Calculated properties

crystal & space group & functional & static dielectric constant \\
\hline
orthorhombic ErYAl2O6 & Pmc2_1 & r2SCAN & 16.2 \\